Computed values

According to PET-OMat-S (machine-learned potential), Tl2BiSbTe4 [C2/m] has a K0 of 27 GPa.
According to DFT (LDA), Au4In7Sb [Amm2] has a N(E) within ~0.4 eV of EF of 0.312 states/eV per atom.